Calculated properties

intermetallic Y$_7$Co$_6$Al$_7$ (P4/mbm) by r²SCAN → mean Bader basin volume (Y) 16.2 Å³, mean Bader basin volume (Co) 23.8 Å³, mean Bader basin volume (Al) 16.7 Å³